First-principles data

cubic TiO2 (Fd-3m); DFT-r2SCAN; lowest Γ-point phonon frequency excluding acoustic modes (imaginary reported as negative) -124.5 cm⁻¹